- CsK2MgF5 [#71]: DFT (r2SCAN) atomic volume 17.2 Å³ per atom
- NbCo2P [#62]: DFT (r2SCAN) net magnetic moment μ 0.00 Bohr magnetons per atom
- Rb2Ca2US6 [#12]: r²SCAN+rVV10 shifted to the HSE06 gap principal refractive index at 589 nm (axis nearly normal to the ab plane) 2.18, principal refractive index at 589 nm (4° from a) 2.31, index of refraction for b-polarized light (589 nm) 2.34
- La3Zn2Si4 [#12]: DFT (r2SCAN) shortest Si–Si bond length 2.38 Å, nearest-neighbour bond length d(Zn–Si) 2.39 Å, nearest-neighbour bond length d(La–Si) 3.21 Å
- Cu2ZnGeTeS3 [#8]: r²SCAN shifted to the HSE06 gap long-wavelength index of refraction 2.91, optical permittivity ε_opt 8.46, refractive index n (λ = 589 nm) 3.21, static electronic birefringence 0.186, optical anisotropy Δn (589 nm) 0.755, optical absorption edge at 1 μm⁻¹ (direct transitions only) 1.27 eV
- Ca3MgAg4 [#123]: DFT (r2SCAN) real dielectric function ε1(633 nm) -13, imaginary permittivity ε″ at 633 nm 6.5
- CsTi2(PO3F)2(PO4)F2 [#13]: DFT (r2SCAN) energy separation between the two highest valence bands 0.02 eV
- Ca2ZnN [Cmcm]: DFT (r2SCAN) (remark: metallic, and in good metals electrons carry most of the heat) Pugh's ratio B/G 2.53, compressional wave velocity 4.69 km/s, S-wave velocity VS 2.38 km/s, Debye sound velocity vD 2.67 km/s, Debye temperature 291 K, minimum lattice thermal conductivity 0.71 W/m-K